Calculated properties

crystal, functional, refractive index, birefringence, experiment
B3 BeTe, "r2SCAN, of the electrons alone", 2.623, 0.000, refractive index 2.65 (at 589 nm)